Simulation summary

trigonal ordered Cd0.5Hg0.5Te in No. 152, antimony atom occupying a mercury lattice site, 1 out of 9 by PET-OMat-S+D3(BJ) (machine-learned potential) -> substitution energy 0.62 eV